Computed values

Q: What does LAK give for Ta3Nb3CN2 [P3] (remark: doubtful: it includes the strain energy of another functional's geometry)?
A: The E_mix (ref. TaNbN and TaNbC, both P31m) is -25.48 meV atom⁻¹.